{"formula": "amorphous phase of InGaZnO4 (270 K/ps quench)", "case": "In atom (bonded to 5 O at 2.07 to 2.21 Å), defect-free quenched configuration #7", "xc": "r²SCAN", "remark": "such values missed their lab check, which had only other elements; a learned potential made the glass", "¹¹⁵In NQCC (C_Q) [MHz]": 131, "EFG tensor asymmetry": 0.36}